DFT results

KB3H8 (P21/m), Zn substituting for B (4-fold site), 16.7% Zn | GW (G0W0@HSE06) | calculated largest spacing between adjacent energy levels near the Fermi level 3.822 eV | calculated occupied-unoccupied gap 3.113 eV
β-PbO2 (P42/mnm), C substituting for O, 1 in 16 | DFT-r2SCAN | ΔE_sub 6.85 eV
CaLa2Zn (#99), (110) slab, 5.2 Å thick layer | DFT-HSE06 | electron work function 2.75 eV
Ba3AlN3 (P63/m) | HISS | calculated Eg 1.47 eV
MnFe2CoPt2 (#99) | MACE-MPA-0 (machine-learned potential) | formation energy per atom -0.08 eV/atom
In2ZrTiF10 (#8) | DFT-PBEsol | V/N 19.9 Å^3/atom
Pd7Pb8 (#10) | PET-MAD-S 1.6 (machine-learned potential) | formation energy per atom -0.28 eV/atom
Ca2Cu2PAs (#187), (11-20) slab, 4.1 Å thick layer | DFT-HSE06 | calculated Eg 1.56 eV
Mn2CoZn (P4mm), (110) surface, 8.0 Å film | HISS | net magnetization 2.40 Bohr magnetons per atom
Co2AlSi2 (#164), Ti substituting for Al, substituted fraction x = 1/6 | r²SCAN+SOC (remark: doubtful: it includes the strain energy of another functional's geometry) | ΔE_sub 0.02 eV
KAuCdS2 (#13), Se substituting for S, substituted fraction x = 1/12 | DFT-HSE06 | lattice parameter a 5.608 Å | b lattice parameter 7.006 Å | length of lattice vector c 7.173 Å | average of the 3 shortest interatomic distances from the doping site 2.618 Å | relative change in volume per atom 0.821 %
L12 Ni3Si | TM | density of states N(E) averaged over approximately EF ± 0.4 eV 0.618 states/eV per atom